CaGe2MgRh2 [C2/m], neutral Va_{Ca} defect, 24-atom simulation cell, with respect to the elemental phases; r²SCAN-L (remark: doubtful: it includes the strain energy of another functional's geometry); energy of formation: 3.25 eV
Ag2Te3Mo3O16 [C2], neutral Ag interstitial, 24-atom cell, from the pure elements; LDA (remark: doubtful: it includes the strain energy of another functional's geometry); energy of formation: 1.35 eV
AlBInSb3 [Imm2], neutral Va_{In} defect, 30-atom simulation cell, with respect to the elemental phases; HSE (remark: doubtful: it includes the strain energy of another functional's geometry); energy of formation: 1.19 eV
CoInSb [F-43m], neutral In_{i} defect, 24-atom simulation cell, with respect to the elemental phases; PET-OMat-S (machine-learned potential); energy of formation: 2.65 eV